Computed values

Compound & Symmetry & Case & Method & Interatomic distance r between Fe and its 5th–6th closest C atoms [angstrom] & k$_{stretch}$(Fe–C) for the 5th–6th nearest C [eV/Å²] & Separation between iron and its 7th closest neighboring carbon atom [angstrom] & Bond-stretching force constant k between Fe and its 7th closest C atom [eV/Å²] \\
\hline
C & Fd-3m & interstitial Fe, charge -2 & r²SCAN & 1.85 & 19.2 & 1.87 & 16.5 \\